Calculated properties

The reaction Sr-O + HF → Sr-F + H-O of one molecule with one Sr-O bond in amorphous SrTiO3 (at one 2.66 Å bond picked for a low transition state, with the attacked Sr bonded to 7 O, and the leaving O to 1 Ti and 3 Sr at angles of 81°, 107° and 136° to the bond, in the product) was studied in r2SCAN+rVV10 (remark: a learned potential made the glass; other bonds change too; the molecule falls apart with no barrier; the attacked bond doesn't fully break), where its Bader atomic charge Q of the attacked strontium centre equals 1.60 e, its q_Bader(leaving O) equals -1.36 e, its QTAIM charge of the molecule's F atom equals -0.85 e and its Bader charge on the transferred H atom equals 0.65 e.